DFT results

Task: estimate the RPBE result for the Σ7 (321) symmetric tilt boundary about [-111] in CsCl-type NiAl with phosphorus in place of nickel (segregant areal density 1.09 nm^-2) (remark: not checked against measurements).
Answer: lowest segregation energy relative to the same kind of site in bulk NiAl (negative if bound) -1.39 eV